{"compound": "tetragonal SrRh2B2N", "space_group": "I4/mmm, no. 139", "system": "calcium at the strontium position, on 1 of 5 sublattice sites", "method": "AM05", "electronic density of states near the Fermi level (within about 0.4 eV) [states/eV per atom]": 0.306}
{"compound": "cubic AgBC4N4", "space_group": "P-43m, no. 215", "system": "copper at the silver position, on 1 of 4 sublattice sites", "method": "SevenNet-0 (machine-learned potential)", "substitutional energy [eV]": -0.84}
{"compound": "(010) orthorhombic intermetallic CaRhZn surface", "space_group": "Pnma, no. 62", "system": "d_slab = 8.7 Å", "method": "r2SCAN", "average nearest-neighbor distance [Å]": 2.609, "distance between the top and bottom atomic planes of the slab [Å]": 6.745, "min. internuclear distance [Å]": 2.416}
{"compound": "LiTcF6", "space_group": "Fm-3m", "system": "neutral F vacancy, 32-atom cell", "method": "r2SCAN", "remark": "doubtful: the average over energy may be far from the value at the Fermi level itself, and can even change the other way", "electronic density of states near the Fermi level (within about 0.4 eV) [states/eV per atom]": 1.006}
{"compound": "MnFe7", "space_group": "I4/mmm", "system": "(100) surface, 9.9 Å film", "method": "r2SCAN", "computed energy band gap [eV]": 0.00}
{"compound": "Mg2Ga3AlO8", "space_group": "C2/m", "system": "neutral Li interstitial, 28-atom cell", "method": "r2SCAN", "greatest distance moved by any host atom [Å]": 0.237}
{"compound": "orthorhombic calcium zirconium nitride (CaZrN2)", "space_group": "Imma, no. 74", "method": "r2SCAN", "electronic density of states near the Fermi level (within about 0.4 eV) [states/eV per atom]": 0.092}
{"compound": "Ta10Ge5Si", "space_group": "F222", "system": "W substituting for Ta (4-fold site), 1 in 20", "method": "PBEsol", "substitutional energy [eV]": 0.86}
{"compound": "monoclinic Ba2WO3F4", "space_group": "Cc, no. 9", "system": "phosphorus at the oxygen position (site 2 of 3), on 1 of 12 sublattice sites", "method": "MS-PBEl", "total spin moment per cell [μB]": 0.999, "maximum atom-resolved spin moment [μB]": 0.347}
{"compound": "monoclinic ordered Ta1.5Nb0.5O5", "space_group": "Cm, no. 8", "system": "nitrogen at the oxygen position (site 8 of 8), 5% N doping", "method": "r2SCAN", "total spin moment per cell [μB]": 1}
{"compound": "orthorhombic zirconium molybdenum silicide (Zr2MoSi6)", "space_group": "C222, no. 21", "system": "(001) slab, d_slab = 20.0 Å", "method": "PBEsol+DMFT", "computed energy band gap [eV]": 0.00}
{"compound": "LiScAuAl", "space_group": "F-43m", "system": "(110) surface, 6.8 Å film", "method": "N12-SX", "computed energy band gap [eV]": 0.00}
{"compound": "orthorhombic Pb4CdTe3S2", "space_group": "Imm2, no. 44", "method": "HSE06", "remark": "doubtful: the cell and its end members may not have kept one structure", "ΔE_mix vs. Immm Pb4CdTe5 and Immm Pb4CdS5 [meV atom⁻¹]": 50.50}
{"compound": "(100) tetragonal intermetallic TiPd5Cu2 surface", "space_group": "I4/mmm, no. 139", "system": "d_slab = 7.9 Å", "method": "EAM (force field)", "surface energy σ [J/m²]": 1.59}
{"compound": "orthorhombic yttrium palladium selenide (Y7Pd2Se2)", "space_group": "Imm2, no. 44", "system": "(010) slab, d_slab = 7.6 Å", "method": "PBEsol", "electronic density of states near the Fermi level (within about 0.2 eV) [states/eV per atom]": 1.301}
{"compound": "hexagonal SnAsSe3", "space_group": "P6_3mc, no. 186", "system": "2D form, 2 layers thick", "method": "r2SCAN+D3(BJ)", "workfunction [eV]": 5.12}